Formula & Functional & Lattice constant a [Å] & Density [g/cm³] & Mean distance to the nearest neighbour [Å] & Mean distance from Sn to its 6 nearest neighbours [Å] & measured \\
\hline
NaCl-type SeSn & DFT (PBEsol) & 5.951 & 6.229 & 2.976 & 2.976 & a = 6.02 Å (cF8); SeSn (Pnma): density 6.179 g/cm³ \\